* amorphous SiO2 with 4.1 OH per nm², reaction O-H* + O-V(NMe2)3* → (O)2V(NMe2)2* + HNMe2 (later ligand exchange; following O-H* + V(NMe2)4 → O-V(NMe2)3* + HNMe2; the grafted V is bonded to one O of the surface), 1.45 nm² cell: HSE06-D3(BJ)//r2SCAN+rVV10 (remark: not checked against measurements; one patch of a glass that a learned potential made) reaction energy (to the separated products) 0.75 eV, reaction energy (to the separated products, at the best site found) 0.48 eV, reaction energy (to the adsorbed products, before desorption) 0.15 eV, desorption energy of the gaseous product 0.60 eV